Simulation summary

HISS gives Mo on Si's site near the interface of amorphous SiO2 on monolayer MoS2 (3.1 Å into the amorphous SiO2 from interface 2, at a site bonded to 4 O) (remark: one site in one model; includes a wider rearrangement of the stack; the same calculation in HSE06 missed its lab check) an Et − EV (+1/0, ML MoS2) of 0.18 eV.